With DFT-HSE06, we obtain for interstitial Fe in β-Si3N4 (space group P63/m) (charge +2, spin 2, about Ci symmetry, nucleus: N with 3 Si at 1.76 to 1.78 Å and 1 Fe at 2.38 Å, 2.38 Å from the atom with the most spin, mean of 6 alike) a ¹⁴N isotropic hyperfine coupling constant of 2.48 MHz, a dipolar hyperfine coupling T of ¹⁴N (A∥ = A_iso + 2T) of 0.79 MHz, a ¹⁴N NQCC of -1.17 MHz, an asymmetry parameter η of 0.23, an integrated spin magnetization in the atom's Voronoi volume of 0.035 electrons and an integrated s spin density inside the atomic PAW sphere of 0.004 electrons.